SiMe3(OMe) adsorbed on bare cubic TaN(100), distorted, coverage 0.65 per nm², intact by rev-vdW-DF2 (remark: the thin slab distorts; the surface is metastable, as it has a lower form; at best metastable, as a reacted form is lower in r2SCAN+rVV10) -> shortest bond from adsorbate O to surface Ta 2.32 Å
O₂ adsorption complex on clean Ta(110), coverage 0.81 per nm², reacted: split into 2 × O (on Ta), 1 O-O bond opened by r2SCAN+rVV10 -> shortest bond from adsorbate O to surface Ta 2.02 Å